First-principles data

BKS (force field) predicts that fluorite-type silicon(IV) oxide (space group Fm-3m) has a total energy with respect to the C2/c structure of 759.2 meV/atom. PBE predicts that argutite (germanium oxide) (remark: doubtful) has a total energy with respect to the C2/c structure of -20.06 meV/atom. r2SCAN gives post-perovskite magnesium metagermanate (remark: doubtful: it includes the strain energy of another functional's geometry) a total energy with respect to the C2/c structure of 132.5 meV/atom.